Relaxed structures from a DFT study of Si2H6 adsorbed on Si-terminated CoSi2(111) precovered with 4.0 (Cp) per nm²

They can include metastable forms and reference structures, such as a clean host or a free molecule. Learned potentials proposed many of the starting structures, and made any amorphous part.

A slab (C30Co48H36Si98), relaxed in rev-vdW-DF2 with the first 72 atoms held:
212
Lattice="13.1029 0 0 -6.5515 11.3475 0 0 0 30" pbc="T T F"
Si 4.368 0 6
Si 10.919 0 6
Si 1.092 1.891 6
Si 7.643 1.891 6
Si -2.184 3.783 6
Si 4.368 3.783 6
Si 1.092 5.674 6
Si 7.643 5.674 6
Si -2.184 7.565 6
Si 4.368 7.565 6
Si -5.46 9.456 6
Si 1.092 9.456 6
Co 2.184 0 6.772
Co 8.735 0 6.772
Co -1.092 1.891 6.772
Co 5.46 1.891 6.772
Co 2.184 3.783 6.772
Co 8.735 3.783 6.772
Co -1.092 5.674 6.772
Co 5.459 5.674 6.772
Co -4.368 7.565 6.772
Co 2.184 7.565 6.772
Co -1.092 9.456 6.772
Co 5.459 9.456 6.772
Si 0 0 7.544
Si 6.551 0 7.544
Si 3.276 1.891 7.544
Si 9.827 1.891 7.544
Si 0 3.783 7.544
Si 6.551 3.783 7.544
Si -3.276 5.674 7.544
Si 3.276 5.674 7.544
Si 0 7.565 7.544
Si 6.551 7.565 7.544
Si -3.276 9.456 7.544
Si 3.276 9.456 7.544
Si 2.184 0 9.088
Si 8.735 0 9.088
Si -1.092 1.891 9.088
Si 5.46 1.891 9.088
Si 2.184 3.783 9.088
Si 8.735 3.783 9.088
Si -1.092 5.674 9.088
Si 5.459 5.674 9.088
Si -4.368 7.565 9.088
Si 2.184 7.565 9.088
Si -1.092 9.456 9.088
Si 5.459 9.456 9.088
Co 0 0 9.861
Co 6.551 0 9.861
Co 3.276 1.891 9.861
Co 9.827 1.891 9.861
Co 0 3.783 9.861
Co 6.551 3.783 9.861
Co -3.276 5.674 9.861
Co 3.276 5.674 9.861
Co 0 7.565 9.861
Co 6.551 7.565 9.861
Co -3.276 9.456 9.861
Co 3.276 9.456 9.861
Si 4.368 0 10.633
Si 10.919 0 10.633
Si 1.092 1.891 10.633
Si 7.643 1.891 10.633
Si -2.184 3.783 10.633
Si 4.368 3.783 10.633
Si 1.092 5.674 10.633
Si 7.643 5.674 10.633
Si -2.184 7.565 10.633
Si 4.368 7.565 10.633
Si -5.46 9.456 10.633
Si 1.092 9.456 10.633
Si 6.553 0.007 12.18
Si 3.273 1.87 12.18
Si 9.844 1.896 12.17
Si -0.003 3.768 12.166
Si 6.549 3.808 12.169
Si -3.26 5.683 12.18
Si 3.281 5.678 12.179
Si 6.555 7.549 12.172
Si -0.008 7.59 12.167
Si -3.259 9.45 12.183
Si 3.273 9.469 12.18
Si 6.548 11.346 12.175
Co 7.651 1.919 12.9
Co -2.166 3.77 12.943
Co 4.371 3.78 12.944
Co 1.071 5.687 12.891
Co 4.369 7.567 12.945
Co -5.456 9.455 12.915
Co 10.931 0.023 12.994
Co 1.071 1.884 12.989
Co 7.655 5.674 12.978
Co -2.159 7.585 13
Co 1.064 9.468 12.986
Co -2.163 11.325 12.981
Si 8.73 0.022 13.64
Si 2.181 3.793 13.609
Si 5.461 1.899 13.67
Si 8.739 3.796 13.704
Si -1.091 5.683 13.704
Si 5.464 5.672 13.721
Si -4.361 7.564 13.664
Si 2.184 7.578 13.654
Si 5.468 9.448 13.66
Si -4.365 11.33 13.666
Si -1.081 1.881 13.805
Si -1.084 9.459 13.832
Si 1.103 5.701 15.147
Si 7.615 1.907 15.162
Si -2.184 3.785 15.18
Si 7.636 9.445 15.236
Si 1.114 1.799 15.326
Si 4.387 3.757 15.287
Si 7.605 5.62 15.33
Si 4.385 7.543 15.294
Si -2.093 7.551 15.336
Si 1.086 9.436 15.333
Si -2.161 11.331 15.313
Si 4.46 11.297 15.332
Co 8.766 0.008 15.894
Co 2.169 3.773 15.861
Co -4.331 7.544 15.927
Co 2.181 7.546 15.925
Co 5.493 9.398 15.922
Co -4.333 11.301 15.934
Co 5.466 1.886 15.961
Co 8.768 3.722 16.036
Co -1.047 5.621 16.048
Co 5.406 5.641 16.076
Co -1.072 1.873 16.267
Co -1.058 9.474 16.31
Si 0.063 3.795 16.439
Si 9.789 1.847 16.465
Si 3.2 5.659 16.543
Si 6.651 0.113 16.599
Si -3.324 9.419 16.607
Si 9.803 5.708 16.69
Si 6.619 7.555 16.734
Si 3.283 1.928 16.8
Si 6.58 3.734 16.765
Si 0.088 7.478 16.806
Si 3.297 9.455 16.767
Si -6.476 11.239 16.89
C 9.783 3.249 18.009
C -1.161 4.527 17.991
C 10.98 2.252 18.066
C -0.857 2.998 18.055
C 10.406 4.657 18.193
C 5.346 5.607 18.162
C -0.568 9.359 18.294
C -2.035 9.456 18.385
C 6.161 6.841 18.54
H 1.772 9.344 18.474
C 6.172 4.387 18.584
H 4.353 5.586 18.648
H 7.861 9.001 18.629
H 9.015 2.997 18.748
H -0.56 5.069 18.729
C -0.186 7.961 18.735
C 2.839 9.46 18.707
H 0.026 10.191 18.697
H -2.468 10.421 18.669
H 2.1 1.332 18.776
H 10.896 1.411 18.759
C 2.954 2.041 18.75
H -0.08 2.671 18.755
H 5.525 10.312 18.832
H 1.774 3.995 18.863
C 6.51 10.81 18.864
H 5.59 7.653 19.015
H 5.609 3.582 19.076
C -2.472 8.242 19.097
H 9.276 0.31 19.217
H 10.169 5.05 19.197
C -5.485 9.885 19.215
C 2.525 3.352 19.316
C 7.284 6.312 19.337
H 3.302 7.306 19.262
C -1.417 7.419 19.318
H 0.742 7.826 19.303
C 7.285 4.959 19.369
H -3.501 8.039 19.377
C 3.355 8.356 19.547
C 3.064 10.671 19.525
H 4.555 0.653 19.626
C 3.998 1.584 19.709
H -1.473 6.47 19.846
C 0.017 0.484 19.945
H 7.305 1.786 19.899
H 8.007 4.359 19.923
H 8.003 6.946 19.856
H -0.713 1.271 20.106
C -4.842 10.34 20.328
C 3.216 3.604 20.462
C 4.126 2.5 20.709
C 3.867 8.877 20.701
C 3.677 10.314 20.692
C 1.045 0.193 20.792
H -3.974 9.887 20.808
H 3.113 4.485 21.095
H 0.421 9.819 21.053
Si 7.704 1.594 21.328
H 9.191 1.728 21.416
H 4.343 8.315 21.505
H 3.99 10.986 21.491
H 4.797 2.431 21.564
H 1.328 0.764 21.675
H 7.116 2.711 22.13
Si 0.377 10.867 22.113
H -1.043 11.021 22.56
H 1.194 10.416 23.278

A slab (C30Co48H36Si98), relaxed in rev-vdW-DF2 with the first 72 atoms held:
212
Lattice="13.1029 0 0 -6.5515 11.3475 0 0 0 30" pbc="T T F"
Si 4.368 0 6
Si 10.919 0 6
Si 1.092 1.891 6
Si 7.643 1.891 6
Si -2.184 3.783 6
Si 4.368 3.783 6
Si 1.092 5.674 6
Si 7.643 5.674 6
Si -2.184 7.565 6
Si 4.368 7.565 6
Si -5.46 9.456 6
Si 1.092 9.456 6
Co 2.184 0 6.772
Co 8.735 0 6.772
Co -1.092 1.891 6.772
Co 5.46 1.891 6.772
Co 2.184 3.783 6.772
Co 8.735 3.783 6.772
Co -1.092 5.674 6.772
Co 5.459 5.674 6.772
Co -4.368 7.565 6.772
Co 2.184 7.565 6.772
Co -1.092 9.456 6.772
Co 5.459 9.456 6.772
Si 0 0 7.544
Si 6.551 0 7.544
Si 3.276 1.891 7.544
Si 9.827 1.891 7.544
Si 0 3.783 7.544
Si 6.551 3.783 7.544
Si -3.276 5.674 7.544
Si 3.276 5.674 7.544
Si 0 7.565 7.544
Si 6.551 7.565 7.544
Si -3.276 9.456 7.544
Si 3.276 9.456 7.544
Si 2.184 0 9.088
Si 8.735 0 9.088
Si -1.092 1.891 9.088
Si 5.46 1.891 9.088
Si 2.184 3.783 9.088
Si 8.735 3.783 9.088
Si -1.092 5.674 9.088
Si 5.459 5.674 9.088
Si -4.368 7.565 9.088
Si 2.184 7.565 9.088
Si -1.092 9.456 9.088
Si 5.459 9.456 9.088
Co 0 0 9.861
Co 6.551 0 9.861
Co 3.276 1.891 9.861
Co 9.827 1.891 9.861
Co 0 3.783 9.861
Co 6.551 3.783 9.861
Co -3.276 5.674 9.861
Co 3.276 5.674 9.861
Co 0 7.565 9.861
Co 6.551 7.565 9.861
Co -3.276 9.456 9.861
Co 3.276 9.456 9.861
Si 4.368 0 10.633
Si 10.919 0 10.633
Si 1.092 1.891 10.633
Si 7.643 1.891 10.633
Si -2.184 3.783 10.633
Si 4.368 3.783 10.633
Si 1.092 5.674 10.633
Si 7.643 5.674 10.633
Si -2.184 7.565 10.633
Si 4.368 7.565 10.633
Si -5.46 9.456 10.633
Si 1.092 9.456 10.633
Si 6.553 0.006 12.18
Si 3.273 1.869 12.18
Si 9.844 1.895 12.17
Si -0.003 3.766 12.166
Si 6.55 3.807 12.169
Si -3.26 5.682 12.18
Si 3.281 5.677 12.179
Si 6.555 7.548 12.172
Si -0.008 7.588 12.167
Si -3.259 9.448 12.183
Si 3.273 9.468 12.18
Si 6.548 11.345 12.174
Co 7.651 1.918 12.9
Co -2.166 3.768 12.943
Co 4.371 3.778 12.943
Co 1.071 5.686 12.891
Co 4.369 7.566 12.945
Co -5.457 9.454 12.915
Co 10.931 0.022 12.994
Co 1.071 1.883 12.989
Co 7.655 5.673 12.978
Co -2.159 7.584 13
Co 1.064 9.467 12.987
Co -2.163 11.324 12.981
Si 8.731 0.02 13.64
Si 2.181 3.792 13.61
Si 5.461 1.897 13.669
Si 8.739 3.795 13.704
Si -1.091 5.682 13.704
Si 5.464 5.671 13.721
Si -4.361 7.563 13.663
Si 2.184 7.576 13.655
Si 5.468 9.447 13.66
Si -4.365 11.329 13.665
Si -1.081 1.879 13.805
Si -1.085 9.457 13.832
Si 1.103 5.699 15.147
Si 7.616 1.904 15.161
Si -2.184 3.783 15.18
Si 7.635 9.442 15.236
Si 1.114 1.797 15.326
Si 4.387 3.755 15.286
Si 7.604 5.617 15.33
Si -2.093 7.548 15.335
Si 4.385 7.54 15.294
Si 1.086 9.433 15.334
Si -2.161 11.329 15.314
Si 4.46 11.294 15.332
Co 8.766 0.005 15.895
Co 2.169 3.77 15.862
Co -4.332 7.54 15.927
Co 2.181 7.543 15.925
Co 5.493 9.395 15.922
Co -4.334 11.298 15.933
Co 5.468 1.884 15.959
Co 8.768 3.719 16.035
Co -1.047 5.618 16.048
Co 5.405 5.638 16.076
Co -1.072 1.871 16.267
Co -1.059 9.47 16.31
Si 0.064 3.792 16.439
Si 9.789 1.844 16.465
Si 3.2 5.656 16.544
Si 6.651 0.11 16.599
Si -3.325 9.416 16.606
Si 9.803 5.705 16.689
Si 6.618 7.551 16.734
Si 3.284 1.924 16.797
Si 6.581 3.731 16.765
Si 0.088 7.475 16.806
Si 3.297 9.451 16.768
Si -6.476 11.236 16.889
C 9.783 3.246 18.009
C -1.16 4.524 17.991
C 10.981 2.249 18.067
C -0.857 2.995 18.056
C 10.407 4.654 18.192
C 5.343 5.6 18.161
C -0.573 9.355 18.295
C -2.041 9.448 18.384
C 6.156 6.836 18.539
H 1.769 9.349 18.474
C 6.172 4.382 18.584
H 4.35 5.578 18.648
H 7.859 8.995 18.626
C 2.965 2.026 18.748
H 9.015 2.994 18.748
H -0.56 5.066 18.729
C -0.187 7.958 18.736
C 2.836 9.456 18.708
H 0.018 10.188 18.699
H -2.476 10.41 18.672
H 2.112 1.315 18.774
H 10.897 1.408 18.76
H -0.079 2.668 18.755
H 5.525 10.312 18.832
H 1.779 3.976 18.878
C 6.512 10.808 18.863
H 5.583 7.647 19.012
H 5.61 3.575 19.074
C -2.474 8.231 19.095
H 9.29 0.305 19.222
H 10.169 5.047 19.197
C -5.486 9.879 19.213
C 2.534 3.333 19.324
C 7.279 6.309 19.338
H 3.284 7.297 19.257
C -1.417 7.413 19.318
H 0.741 7.824 19.304
C 7.282 4.956 19.37
H -3.503 8.025 19.373
C 3.344 8.346 19.544
C 3.07 10.663 19.528
H 4.576 0.639 19.608
C 4.014 1.566 19.7
H -1.47 6.464 19.847
C 0.023 0.481 19.945
H 7.32 1.778 19.901
H 8.005 4.357 19.925
H 7.995 6.944 19.86
H -0.706 1.27 20.106
C -4.84 10.332 20.326
C 3.229 3.579 20.468
C 4.143 2.477 20.705
C 3.86 8.86 20.7
C 3.682 10.299 20.694
C 1.05 0.186 20.79
H -3.973 9.876 20.805
H 3.126 4.456 21.107
H 0.431 9.809 21.055
Si 7.717 1.584 21.331
H 9.204 1.716 21.421
H 4.332 8.293 21.502
H 4.001 10.966 21.494
H 4.818 2.405 21.557
H 1.335 0.756 21.674
H 7.13 2.702 22.132
Si 0.385 10.858 22.113
H -1.037 11.014 22.554
H 1.196 10.408 23.283

A slab (C30Co48H36Si98), relaxed in rev-vdW-DF2 with the first 72 atoms held:
212
Lattice="13.1029 0 0 -6.5515 11.3475 0 0 0 30" pbc="T T F"
Si 4.368 0 6
Si 10.919 0 6
Si 1.092 1.891 6
Si 7.643 1.891 6
Si -2.184 3.783 6
Si 4.368 3.783 6
Si 1.092 5.674 6
Si 7.643 5.674 6
Si -2.184 7.565 6
Si 4.368 7.565 6
Si -5.46 9.456 6
Si 1.092 9.456 6
Co 2.184 0 6.772
Co 8.735 0 6.772
Co -1.092 1.891 6.772
Co 5.46 1.891 6.772
Co 2.184 3.783 6.772
Co 8.735 3.783 6.772
Co -1.092 5.674 6.772
Co 5.459 5.674 6.772
Co -4.368 7.565 6.772
Co 2.184 7.565 6.772
Co -1.092 9.456 6.772
Co 5.459 9.456 6.772
Si 0 0 7.544
Si 6.551 0 7.544
Si 3.276 1.891 7.544
Si 9.827 1.891 7.544
Si 0 3.783 7.544
Si 6.551 3.783 7.544
Si -3.276 5.674 7.544
Si 3.276 5.674 7.544
Si 0 7.565 7.544
Si 6.551 7.565 7.544
Si -3.276 9.456 7.544
Si 3.276 9.456 7.544
Si 2.184 0 9.088
Si 8.735 0 9.088
Si -1.092 1.891 9.088
Si 5.46 1.891 9.088
Si 2.184 3.783 9.088
Si 8.735 3.783 9.088
Si -1.092 5.674 9.088
Si 5.459 5.674 9.088
Si -4.368 7.565 9.088
Si 2.184 7.565 9.088
Si -1.092 9.456 9.088
Si 5.459 9.456 9.088
Co 0 0 9.861
Co 6.551 0 9.861
Co 3.276 1.891 9.861
Co 9.827 1.891 9.861
Co 0 3.783 9.861
Co 6.551 3.783 9.861
Co -3.276 5.674 9.861
Co 3.276 5.674 9.861
Co 0 7.565 9.861
Co 6.551 7.565 9.861
Co -3.276 9.456 9.861
Co 3.276 9.456 9.861
Si 4.368 0 10.633
Si 10.919 0 10.633
Si 1.092 1.891 10.633
Si 7.643 1.891 10.633
Si -2.184 3.783 10.633
Si 4.368 3.783 10.633
Si 1.092 5.674 10.633
Si 7.643 5.674 10.633
Si -2.184 7.565 10.633
Si 4.368 7.565 10.633
Si -5.46 9.456 10.633
Si 1.092 9.456 10.633
Si 6.551 0.006 12.178
Si 3.271 1.871 12.181
Si 9.848 1.897 12.169
Si 0.002 3.768 12.168
Si 6.548 3.81 12.168
Si -3.258 5.682 12.18
Si 3.28 5.677 12.18
Si 6.554 7.549 12.171
Si -0.006 7.586 12.168
Si -3.258 9.448 12.183
Si 3.272 9.468 12.179
Si 6.548 11.346 12.175
Co 7.653 1.921 12.895
Co -2.161 3.769 12.944
Co 4.37 3.78 12.94
Co 1.075 5.685 12.896
Co 4.367 7.566 12.944
Co -5.458 9.454 12.916
Co 10.931 0.022 12.997
Co 1.071 1.884 12.99
Co 7.656 5.674 12.976
Co -2.157 7.582 13.002
Co 1.063 9.466 12.988
Co -2.165 11.325 12.981
Si 8.729 0.022 13.627
Si 2.184 3.789 13.63
Si 5.462 1.899 13.657
Si 8.743 3.798 13.699
Si -1.086 5.682 13.71
Si 5.463 5.673 13.718
Si -4.36 7.564 13.658
Si 2.183 7.577 13.662
Si 5.467 9.446 13.662
Si -4.367 11.329 13.664
Si -1.079 1.88 13.806
Si -1.087 9.459 13.831
Si 7.616 1.91 15.153
Si -2.176 3.785 15.182
Si 1.111 5.695 15.155
Si 7.629 9.439 15.238
Si 1.113 1.806 15.327
Si 4.383 3.765 15.282
Si 7.602 5.623 15.325
Si -2.087 7.548 15.337
Si 4.377 7.542 15.292
Si 1.085 9.432 15.335
Si -2.169 11.337 15.315
Si 4.461 11.294 15.335
Co 8.762 0.014 15.877
Co 5.471 1.892 15.94
Co 2.176 3.769 15.892
Co -4.327 7.539 15.92
Co 2.182 7.547 15.936
Co 5.487 9.39 15.925
Co -4.345 11.3 15.931
Co 8.766 3.725 16.027
Co -1.039 5.615 16.054
Co 5.398 5.651 16.071
Co -1.072 1.872 16.271
Co -1.063 9.477 16.31
Si 9.79 1.852 16.451
Si 0.073 3.793 16.468
Si 6.646 0.112 16.581
Si 3.198 5.659 16.576
Si -3.329 9.418 16.596
Si 6.58 3.74 16.743
Si 9.809 5.702 16.683
Si 6.624 7.549 16.738
Si 3.293 1.919 16.799
Si 0.088 7.478 16.811
Si 3.288 9.47 16.769
Si -6.484 11.234 16.892
C 9.776 3.231 18.009
C -1.168 4.511 18.003
C 10.973 2.236 18.069
C -0.865 2.982 18.068
C 10.396 4.643 18.188
C 5.342 5.641 18.152
C -0.605 9.37 18.304
C -2.077 9.437 18.373
H 1.765 9.286 18.464
C 6.155 4.405 18.551
C 6.178 6.859 18.552
H 7.84 8.985 18.615
H 10.876 1.383 18.748
H 9.006 2.98 18.748
H -0.573 5.053 18.747
H 4.354 5.63 18.657
C -0.207 7.975 18.734
C 2.809 9.537 18.701
H -0.027 10.204 18.725
H -2.532 10.385 18.675
H 2.265 1.176 18.821
C 3.093 1.912 18.77
H -0.089 2.65 18.768
H 5.499 10.29 18.829
C 6.483 10.789 18.865
H 5.578 3.599 19.021
H 5.625 7.678 19.035
H 8.978 0.383 19.137
H 1.868 3.817 19.061
C -2.502 8.207 19.064
H 10.149 5.037 19.189
C -5.506 9.866 19.203
C -1.435 7.403 19.294
H 0.718 7.849 19.308
H -3.532 7.98 19.321
H 4.832 0.566 19.431
C 2.679 3.187 19.421
C 7.262 4.944 19.367
C 7.282 6.298 19.357
H 3.481 7.468 19.357
C 2.875 10.798 19.477
C 4.238 1.458 19.608
C 3.422 8.528 19.596
H -1.488 6.443 19.802
C -0.003 0.461 19.947
H 7.962 4.321 19.925
H 7.995 6.912 19.906
H 12.368 1.245 20.114
C -4.851 10.324 20.309
H 1.427 5.896 20.449
C 3.472 3.424 20.503
C 4.438 2.345 20.622
C 3.841 9.145 20.74
C 3.488 10.552 20.671
C 1.037 0.175 20.78
H -3.975 9.875 20.777
H -1.717 4.234 21.116
H 3.418 4.285 21.168
H 5.209 2.277 21.389
H 3.684 11.28 21.458
H 4.353 8.67 21.576
H 1.33 0.747 21.66
Si 0.893 5.932 21.845
H 0.037 2.857 22.053
H 0.233 7.252 22.07
Si -0.64 4.181 22.157
H 2.034 5.788 22.797
H -1.293 4.288 23.497
